DFT results

[DFT (r2SCAN)] wurtzite GaN (P6₃mc, no. 186), N self-interstitial complexed with the N self-interstitial, charge 0, C1 symmetry, local vibrational mode: the 5th highest of 7 found about its light atoms, shared by the defect's N and N, in a phonon gap: share of the mode's kinetic energy (on the other of the defect's two N) = 0.40, share of the mode's kinetic energy (on a nearby N) = 0.30, share of the mode's kinetic energy (on one of the defect's two N) = 0.12, share of the mode's kinetic energy (on a Ga 2.03 Å from the defect's N) = 0.04, angle of the motion from the c axis (for the other of the defect's two N) = 68 degrees